Simulation summary

PBEsol on HSE06 geometries predicts that interstitial Ta in diamond cubic Si [Fd-3m] (charge +2, spin 3/2, about Td symmetry, nucleus: Si with 4 Si at 2.35 to 2.36 Å, 4.54 Å from the atom with the most spin, mean of 12 alike) (remark: sensitive to the k-mesh; the isotropic part lacks core polarization) has a ²⁹Si isotropic hyperfine coupling constant of -3.62 MHz and an axial component b of the ²⁹Si hyperfine tensor (A∥ = a + 2b) of 0.21 MHz.